{"formula": "HfZrO4", "sg": "Pc", "case": "Ta on Hf's site next to Y on Zr's site, polar orthorhombic phase, Hf and Zr in alternate (001) planes, charge -1, spin 1/2, about C1 symmetry, nucleus: Hf with 7 O at 2.05 to 2.28 Å, 3.79 Å from the atom with the most spin", "xc": "DD-PBE0 on HSE06 geometries", "remark": "hardly checked against measurements for such a metal; the isotropic part lacks core polarization", "A_iso(¹⁷⁷Hf) [MHz]": 3.22, "¹⁷⁷Hf anisotropic hyperfine parameter b (A∥ = a + 2b) [MHz]": 0.42}
{"formula": "reaction Rh(MeCp)* → Rh(cyclo[C(CH2)CHCHCHCH])* + H* on Rh(111)", "xc": "harmonic transition-state theory on optB88-vdW//rev-vdW-DF2", "remark": "the same calculation in rev-vdW-DF2 missed its lab check on barriers; an adsorbate's ring lies on the surface, and has nearly left its metal", "log10(k_rev/s⁻¹) at 300 °C, per site at unit coverages": 4.8}
{"formula": "amorphous In-Ga-Zn oxide (In:Ga:Zn = 3:1:1)", "case": "O atom (neighbours In at 2.09 Å (which has 5 O), In at 2.14 Å (5 O), Zn at 2.21 Å (4 O), In at 2.21 Å (5 O); 2.48 Å from the defect) at an O vacancy with one H 2.9 Å away (charge -1; as H on metal; the missing O was bonded to 2 In, 1 Ga and 1 Zn; the metals nearest to the vacant site are Ga at 1.4 Å, In at 2.0 Å, In at 2.2 Å, Zn at 2.4 Å and Ga at 3.2 Å)", "xc": "HSE06 ΔSCF on r2SCAN geometries", "remark": "not checked against measurements; a learned potential made the glass; the structure isn't a minimum in HSE06; it may ionize in a larger cell; metals trap two of the electrons, and in HSE06 such forms are almost never as stable as charge +1; without the cell's charged background, about 0.2 eV higher per unit of positive charge", "ΔEB(O 1s) with respect to the pristine-film O average [eV]": -0.30}
{"formula": "CuAl₂", "sg": "I4/mcm, no. 140", "case": "C16 structure, in tension along [110], other stresses relaxed", "xc": "GGA-PBEsol", "remark": "the same calculation in r2SCAN missed its lab check; the functionals may not fail in the same way; in r2SCAN an instability sets in before the peak", "ideal tensile strength σ_ideal at the first Cauchy stress maximum [GPa]": 13.5}
{"formula": "reaction Mo(PhEt)2* → Mo(cyclo[C(CHCH3)CHCHCHCHCH])(PhEt)* + H* on Mo(321) precovered with 0.6 PhEt per nm²", "case": "1.67 nm² cell, PhEt: ethylbenzene", "xc": "RPBE//rev-vdW-DF2", "remark": "an adsorbate's ring lies on the surface, and has nearly left its metal", "Ea from the adsorbed reactant [eV]": 0.96}
{"formula": "rutile-type TiO₂ with 4 substitutional P and 1 vacancy, both on the Ti sublattice, per 16 formula units", "case": "lowest arrangement found, stress-free, space group P1, the ideal rutile cell's axes a ≤ b, single domain at 0 K and fixed strain", "xc": "GGA-PBEsol", "remark": "the same calculation in r2SCAN+rVV10 missed its lab check; the rutile cell can't hold a distortion that may lower it; the cell is polar, so this may be a frozen ferroelectric's response; undoped rutile TiO2 comes out much too soft", "secant permittivity along a between ±1 MV/cm": 36.5, "dielectric polarisation induced along a by a 1 MV cm⁻¹ field in the lower-permittivity sense [μC/cm²]": 2.84, "stored energy density at 1 MV/cm along a (stiffer field polarity) [J/cm³]": 1.39, "change in a-axis polarization from 0 to 1 MV/cm for the field polarity with the larger response [μC/cm²]": 3.45, "dielectric energy density under 1 MV/cm applied in the more polarizable sense along a [J/cm³]": 1.81}
{"formula": "fivefold-coordinated site on the α-AlF₃ (01-12) surface", "case": "reaction Al* + F* + Htfac(g) → Al(tfac)* + HF(g) (tfac = trifluoroacetylacetonate) at a top Al atom (originally bonded to 5 F), 1.92 nm² cell", "xc": "r2SCAN+rVV10", "remark": "not checked against measurements", "reaction energy of the ligand uptake step [eV]": -1.47}
{"formula": "uncovered, distorted (100) face of TaN in its cubic phase", "case": "O atom (bonded to Ru, and to Ta of the surface; one of 4 alike) of intact adsorbed RuO4, coverage 0.65 per nm²", "xc": "r2SCAN on r2SCAN+rVV10 geometries", "remark": "the thin slab distorts; the surface is metastable, as it has a lower form; partly dissociated, with a bond stretched by over 18%; may be in another magnetic state; a bond of the surface opens", "Bader atomic charge q(O) in the electronic ground state [e]": -0.97, "Bader atomic charge q(O) in the core-hole final state, hole charge counted [e]": -0.65, "extra electrons in the adsorbate's Bader volumes with the core hole relative to the ground state (overestimate of charge transfer)": 0.78}
{"formula": "O vacancy with added N near the Al₂O₃/Ge(001) interface", "case": "0.4 Å into the amorphous Al2O3 from interface 1, the upper (001) face of Ge against Al2O3", "xc": "HISS", "remark": "one site in one model; the same calculation in HSE06 missed its lab check", "+1/0 CTL with respect to the VBM of Ge [eV]": 0.03, "0/-1 CTL with respect to the VBM of Ge [eV]": 0.31}
{"formula": "clean GaAs(110)", "case": "reaction Al(CH3)3(g) → Al(CH3)2* + CH3* (dissociative adsorption; Al(CH3)2 goes to the Ga atom and CH3 to the As atom) at two top atoms that face each other across a trough (bare Ga and bare As), 1.35 nm² cell", "xc": "rev-vdW-DF2//r2SCAN+rVV10", "remark": "r2SCAN+rVV10 missed its lab check on barriers", "ΔE‡ (from the adsorbed state) [eV]": 2.00, "transition-state energy relative to the separated reactants [eV]": 1.06, "energy barrier of the reverse step [eV]": 0.97}
{"formula": "Al vacancy near the heterointerface of Al₀.₅Ga₀.₅N grown pseudomorphically on GaN(0001)", "case": "1.0 Å into the Al0.5Ga0.5N from interface 2, the N face, (000-1), of GaN against Al0.5Ga0.5N, at a site bonded to 4 N", "xc": "HISS", "remark": "one site in one model; a metastable level in HSE06; the defect moves or rebonds away from this site; not converged with the cell's size; the same calculation in HSE06 missed its lab check", "thermodynamic charge-state transition energy (+3/+2) from the valence band top of GaN [eV]": 1.29}
{"formula": "Br + Al(CH₃)₃ → HBr + Al(CH₂)(CH₃)₂ (abstraction, gas phase)", "xc": "r2SCAN-D4//ωB97X-D3(BJ)", "ΔrH(298 K) [kJ/mol]": 29.0}
{"formula": "amorphous oxide of Ga and Zn in the atomic ratio 1:1", "case": "O atom (bonded to 1 Ga and 2 Zn; 3.15 Å from the defect) at an O vacancy holding one H (charge -1; as H on metal; the missing O was bonded to 1 Ga and 3 Zn; nearest metals Zn at 1.7 Å, Zn at 1.9 Å, Ga at 2.2 Å, Zn at 2.6 Å and Ga at 3.2 Å)", "xc": "HSE06 on r2SCAN geometries", "remark": "such values missed their lab check; a learned potential made the glass; metals trap two of the electrons", "oxygen-17 quadrupolar coupling C_Q [MHz]": 4.88}
{"formula": "amorphous In-Ga-Zn-O (In:Ga:Zn = 10:1:1)", "case": "O atom (bonded to 3 In; 1.51 Å from the defect) at interstitial H (charge +1; as a hydroxyl; nearest metals In at 2.6 Å, In at 2.6 Å, Zn at 2.7 Å, In at 2.8 Å and In at 3.3 Å)", "xc": "LAK on r2SCAN geometries", "remark": "such values missed their lab check; a learned potential made the glass", "oxygen-17 quadrupolar coupling C_Q [MHz]": -3.26}
{"formula": "HfSiO₄", "sg": "I4₁/amd, no. 141", "case": "boron–silicon complex (B_Si–Si_Hf), charge 0, spin 1/2, about C1 symmetry, nucleus: O with 1 Si at 1.68 Å and 1 Hf at 2.49 Å, with the most spin", "xc": "r2SCAN on HSE06 geometries", "remark": "a lower, rearranged state exists", "spin-up minus spin-down electron count in the atom's Voronoi cell [electrons]": 0.685}
{"formula": "w-AlN", "case": "oxygen–zirconium complex (O_N–Zr_Al), charge -1, spin 1/2, about Cs symmetry, nucleus: Zr with 1 O at 2.11 Å and 4 N at 2.11 to 2.80 Å, part of the defect and with the most spin", "xc": "HSE", "remark": "not checked against measurements", "e²qQ/h (⁹¹Zr) [MHz]": 25.9, "quadrupolar asymmetry parameter ηQ": 0.02}